First-principles data

low-cristobalite SiO2(101) (single-silanol coverage: 4.9 nm⁻²), band of the C-H stretch of CH bonded to two C and Mg (5 modes per cell) at the reacting site after the step O-SiMe3* + MgCp2 → O-Mg(C5H5)* + Si(C5H5)Me3 (earlier: SiMe3(NMe2) binds at O-H and loses NMe2 as HNMe2), supercell cross-section 1.6 nm² by GGA-PBEsol (remark: such values missed their lab check in r2SCAN+rVV10; the product may have lower forms) => intensity-weighted harmonic frequency ΣI_iω_i/ΣI_i 3129 1/cm